Simulation summary

Q: What does DFT-r2SCAN give for Au$_\text{Ti}$ in tetragonal O$_3$SrTi (I4/mcm) (charge +1, atom: O with 1 Au at 1.98 Å, 1 Ti at 2.01 Å and 4 Sr at 2.58 to 3.00 Å, 2.0 Å from the defect)?
A: The Bader charge of O (ground state) is -1.13 e and the change in the Bader charge of O (from the perfect crystal) is 0.18 e.

Q: What does DFT-r2SCAN give for an additional O atom in a-W$_{50}$Si$_{20}$N$_{30}$ (single cell, lowest-energy site, W neighbors at 1.94, 1.96 and 2.01 Å) (remark: a learned potential made the glass)?
A: The Bader charge of O is -1.14 e, the rough partial volume of O is 5.6 Å³ and the largest displacement of a host atom (one of N) is 0.63 Å.

Task: estimate the DFT-r2SCAN result for the S$_\text{O}$-Ba$_\text{Hf}$ associate in monoclinic HfO$_2$ (q = 0, 3-fold coordinated O site, host O–Hf bond lengths 2.04–2.14 Å).
Answer: Bader charge of O (one atom 3.9 Å from the defect's centre) -1.33 e, Bader charge of O (one atom 4.3 Å from the defect's centre) -1.35 e and Bader charge of O (mean over 2 atoms 4.8 Å from the defect's centre) -1.33 e

Task: estimate the DFT-r2SCAN result for the V$_\text{Zr}$-Ta$_\text{Hf}$ associate in HfO$_4$Zr (Pc) (polar orthorhombic phase, alternating Hf/Zr (001) layers, charge state -1).
Answer: Bader charge of O (one atom 1.4 Å from the defect's centre) -1.23 e, Bader charge of O (one atom 1.5 Å from the defect's centre) -1.18 e, Bader charge of O (one atom 2.5 Å from the defect's centre) -0.77 e, Bader charge of O (one atom 2.6 Å from the defect's centre) -1.30 e, Bader charge of O (one atom 2.8 Å from the defect's centre, the lower in value of 2 sorts there) -1.25 e and Bader charge of O (one atom 2.8 Å from the defect's centre, the higher in value of 2 sorts there) -0.63 e